{"formula": "NaPb4S5", "sg": "I4/m, No. 87", "xc": "DFT (PBEsol)", "density ρ [g/cm3]": 6.87, "DOS at EF [per eV per atom]": 0.36}
{"formula": "Ta3W2NiSi3", "sg": "Amm2, No. 38", "xc": "DFT (r2SCAN)", "density ρ [g/cm3]": 13.23, "E_hull (compound itself excluded from the hull) [meV per atom]": 4, "cohesive energy per atom [eV per atom]": 7.01, "DOS at EF [per eV per atom]": 0.43}
{"formula": "SmPO4", "sg": "P6222, No. 180", "xc": "DFT (r2SCAN)", "density ρ [g/cm3]": 4.53, "E_hull (compound itself excluded from the hull) [meV per atom]": 28}
{"formula": "Li5ReO6", "sg": "C2/m", "xc": "DFT (r2SCAN)", "density ρ [g/cm3]": 5.14, "E_hull (compound itself excluded from the hull) [meV per atom]": -115, "cohesive energy per atom [eV per atom]": 4.85}
{"formula": "BaNdO(BO3)", "sg": "P-6m2, No. 187", "xc": "DFT (r2SCAN)", "density ρ [g/cm3]": 5.53, "E_hull (compound itself excluded from the hull) [meV per atom]": 0}
{"formula": "NbB2", "sg": "R-3m", "experiment": "NbB2 (P6/mmm): cohesive energy = 480.3 kcal/mol, or 6.943 eV per atom (derived from formation enthalpy at 298 K); NbB2 (hexagonal, P6/mmm): density = 6.97 g/cm³", "xc": "DFT (r2SCAN)", "density ρ [g/cm3]": 6.42, "E_hull (compound itself excluded from the hull) [meV per atom]": 71, "cohesive energy per atom [eV per atom]": 6.95, "DOS at EF [per eV per atom]": 0.11}
{"formula": "1T-SnSe2", "sg": "P-3m1, No. 164", "experiment": "density = 6.01 g/cm³ (trigonal), cohesive energy = 3.03 eV per atom (heats of formation)", "xc": "r2SCAN+rVV10", "density ρ [g/cm3]": 5.82, "E_hull (compound itself excluded from the hull) [meV per atom]": -67, "cohesive energy per atom [eV per atom]": 3.40}
{"formula": "1T-TaSe2", "sg": "P-3m1, No. 164", "experiment": "density = 8.569 g/cm³ (1T)", "xc": "DFT (r2SCAN)", "density ρ [g/cm3]": 8.07, "E_hull (compound itself excluded from the hull) [meV per atom]": 30, "cohesive energy per atom [eV per atom]": 5.25, "DOS at EF [per eV per atom]": 0.56}
{"formula": "WTe2", "sg": "P-6m2", "experiment": "WTe2 (orthorhombic, Pmn21): density = 9.49 g/cm³", "xc": "optB86b-vdW", "density ρ [g/cm3]": 8.66, "E_hull (compound itself excluded from the hull) [meV per atom]": 60}
{"formula": "Rb2YInF6", "sg": "Fm-3m, No. 225", "xc": "r2SCAN+rVV10", "density ρ [g/cm3]": 3.91, "E_hull (compound itself excluded from the hull) [meV per atom]": 164, "cohesive energy per atom [eV per atom]": 4.66}
{"formula": "Cs2NaAsI6", "sg": "Fm-3m, No. 225", "xc": "r2SCAN+rVV10", "density ρ [g/cm3]": 4.50, "E_hull (compound itself excluded from the hull) [meV per atom]": 48, "cohesive energy per atom [eV per atom]": 2.54}
{"formula": "CsAlCl4", "sg": "I41/a, No. 88", "xc": "r2SCAN+rVV10", "density ρ [g/cm3]": 2.57, "E_hull (compound itself excluded from the hull) [meV per atom]": 28, "cohesive energy per atom [eV per atom]": 3.74}
{"formula": "langasite-type Ba3Ga3NbSi2O14", "xc": "DFT (r2SCAN)", "density ρ [g/cm3]": 5.03, "E_hull (compound itself excluded from the hull) [meV per atom]": -14, "cohesive energy per atom [eV per atom]": 5.93}
{"formula": "KVB2O6", "sg": "Cm", "xc": "DFT (r2SCAN)", "density ρ [g/cm3]": 2.67, "cohesive energy per atom [eV per atom]": 6.02}
{"formula": "LuYCu2S4", "sg": "P3m1, No. 156", "xc": "DFT (r2SCAN)", "density ρ [g/cm3]": 5.44, "E_hull (compound itself excluded from the hull) [meV per atom]": 4, "cohesive energy per atom [eV per atom]": 5.08}
{"formula": "Na2Zr3H4O5", "sg": "R3m", "xc": "r2SCAN+rVV10", "density ρ [g/cm3]": 3.99, "E_hull (compound itself excluded from the hull) [meV per atom]": 119, "cohesive energy per atom [eV per atom]": 5.20}
{"formula": "Ca3Rh2O6", "sg": "C2/m, No. 12", "xc": "DFT (r2SCAN)", "density ρ [g/cm3]": 4.84, "E_hull (compound itself excluded from the hull) [meV per atom]": 45, "cohesive energy per atom [eV per atom]": 5.29}
{"formula": "ZrCrB4", "sg": "Cmmm, No. 65", "xc": "DFT (PBE)", "density ρ [g/cm3]": 5.71, "E_hull (compound itself excluded from the hull) [meV per atom]": 5, "cohesive energy per atom [eV per atom]": 6.60, "DOS at EF [per eV per atom]": 0.29}
{"formula": "NaTl", "sg": "Fd-3m, No. 227", "xc": "DFT (r2SCAN)", "density ρ [g/cm3]": 7.19, "E_hull (compound itself excluded from the hull) [meV per atom]": -15, "cohesive energy per atom [eV per atom]": 1.75, "DOS at EF [per eV per atom]": 0.26}
{"formula": "ZrAu2Cd", "sg": "Fm-3m, No. 225", "xc": "DFT (r2SCAN)", "density ρ [g/cm3]": 13.03, "E_hull (compound itself excluded from the hull) [meV per atom]": -21, "cohesive energy per atom [eV per atom]": 3.91, "DOS at EF [per eV per atom]": 0.40}
{"formula": "NaB3O5", "sg": "C2, No. 5", "experiment": "(Na2O)0.25(B2O3)0.75 (alloy, amorphous): density = 2.266 g/cm³ (annealed glass, batch composition, Archimedes in kerosene)", "xc": "r2SCAN+rVV10", "density ρ [g/cm3]": 2.47, "cohesive energy per atom [eV per atom]": 6.32}
{"formula": "LiAgMgS2", "sg": "P3m1, No. 156", "xc": "DFT (r2SCAN)", "density ρ [g/cm3]": 3.63, "E_hull (compound itself excluded from the hull) [meV per atom]": 100, "cohesive energy per atom [eV per atom]": 3.48}
{"formula": "PbSnI4", "sg": "Pmm2, No. 25", "xc": "rev-vdW-DF2", "density ρ [g/cm3]": 5.43, "E_hull (compound itself excluded from the hull) [meV per atom]": 40}
{"formula": "Na2Au", "sg": "I4/mcm", "xc": "DFT (r2SCAN)", "density ρ [g/cm3]": 5.40, "E_hull (compound itself excluded from the hull) [meV per atom]": -13, "cohesive energy per atom [eV per atom]": 2.14, "DOS at EF [per eV per atom]": 0.29}